We ran HSE06+D3 on GeS2 (P42/nmc) and found that its theoretical minimum vertical band gap is 2.634 eV.